Formula; Symmetry; System; Theory; Remark; Result; observed
Sr2IrNiO6; I4/m; -; HSE; -; largest spin moment on one atom 1.790 μB; -
SrGaN; P4/nmm; -; DFT-LDA; -; formation energy -0.8 eV/atom; -
NiC2N2SeS; Cm, No. 8; -; BEEF-vdW; doubtful; hole mass (harmonic mean over directions) 0.875 m_e; -
MgCdSe2; R3m, No. 160; -; HISS+SOC; -; volume 27 Å³/atom; -
WTaC2; P-3m1, No. 164; on the lattice of TiTaC2; HSE; -; density of states within about 0.4 eV of the Fermi level 0.346 states/eV per atom; -
Na2PtSe2; Cmc21; +2.4% uniaxial strain along [010]; r²SCAN; without LO-TO splitting; highest zone-center phonon frequency 229 cm-1; -
Zr3NiO; Cmcm, No. 63; +0.75% biaxial strain in the (010) plane; r²SCAN; -; "density of states within about 0.2 eV of the Fermi level 0.658 states/eV per atom; energy relative to the unstrained cell 1.683 meV/atom; mean in-plane stress, positive in tension 2.164 GPa"; -
CaTe; P6_3/mmc, No. 194; at 1.5 GPa, started as NiAs type; r²SCAN; without LO-TO splitting; highest zone-center phonon frequency 261 cm-1; -
HfZrCO; P4/mmm, No. 123; -; GGA-PBEsol; -; bulk modulus 244 GPa; -
InAl3N3P; Amm2, No. 38; on the lattice of GaAl3N3P; HSE; -; density of states within about 0.2 eV of the Fermi level 0.037 states/eV per atom; -
W2IrPt; I4/mmm; -; MACE-MPA-0 (machine-learned potential); -; lowest optical phonon at the zone centre (negative if imaginary) 95.18 cm⁻¹; -
titanite-type CaGe2O5; C2/c; -2% biaxial strain in the (001) plane; GGA-PBEsol; -; static dielectric constant 12; unstrained CaGe2O5 (phase not stated): static permittivity = 10.9 (ceramic, at 10 GHz)
ScCuGa2; R-3m; -; MS-PBEl; -; "density of states within about 0.2 eV of the Fermi level 0.381 states/eV per atom; mean Fermi velocity 6.629 10⁵ m/s"; -
MgHg3Te4; P-43m, No. 215; -; r2SCAN50; -; calculated smallest direct gap 2.839 eV; -
Cd5S4Te; I-4, No. 82; -; HSE; -; calculated band gap 1.9 eV; CdS0.8Te0.2 (alloy, wurtzite, P63mc): optical gap = 2.0 eV (film, direct allowed transition, optical transmission)
Rb2In2PbSn; P4mm, No. 99; -; GGA-PBEsol; -; bulk modulus 19 GPa; -